Simulation summary

hydrogen interstitial defect in amorphous In-Sn-Zn oxide of metal composition In:Sn:Zn = 4:1:1, Δμ = 0 relative to ½H₂, E_F = CBM, sample 1 with 150 atoms / HSE06 (remark: a learned potential made the glass; the activation energy is too high, to judge by measurements on In-Ga-Zn oxides) / ΔE_f(min) + ΔE_m(long-range) for charge state +1 -0.15 eV